Simulation summary

| crystal | symmetry | system | theory | remark | result | experiment |
|---|---|---|---|---|---|---|
| Ge3Sn(100) surface | P2/m | 6.8 Å film, hydrogen-capped | r2SCAN | - | distance between the film's outermost nuclei other than H 4.255 Å; shortest distance between two atoms other than H 2.440 Å | - |
| Ni2GeO4 | Fd-3m | - | PBEsol+U | - | largest spin moment on one atom 1.686 μB | ordered moment 2.2 μB (spinel, for Ni, neutron diffraction) |
| Bi3S4 | R-3m | P_S (3-fold site), 1 in 16 | r2SCAN+D3(BJ) | - | lattice constant a 4.135 Å; lattice constant c 37.16 Å; mean distance from the doped site to its 3 nearest neighbours 2.699 Å; change in volume per atom 0.159 % | - |
| GaPt2Ti | Pmmn | neutral Ti_Pt, 32-atom cell | r2SCAN | - | mean outward shift of the defect site's first shell of neighbours 0.013 Å; largest shift of a host atom 0.166 Å | - |
| Re2SSe3 | P-1 | - | r2SCAN+D3(BJ) | - | formation energy -0.55 eV/atom | - |
| SnSrZn | P63/mmc | Mg_Zn, 1 in 8 | PBEsol | - | density of states within about 0.4 eV of the Fermi level 0.249 states/eV per atom | - |
| Ti4Ni3 | R-3 | Hf substituting for Ti (site 1 of 3), 1 in 16 | r2SCAN | - | lattice constant a 11.42 Å; lattice constant c 5.186 Å; mean distance from the doped site to its 14 nearest neighbours 2.853 Å; change in volume per atom 1.437 % | - |
| Rb5Au3O2 | Pbam | (100) surface, 14.6 Å film | AM05 | doubtful: it includes the strain energy of another functional's geometry | surface energy 0.28 J/m2 | - |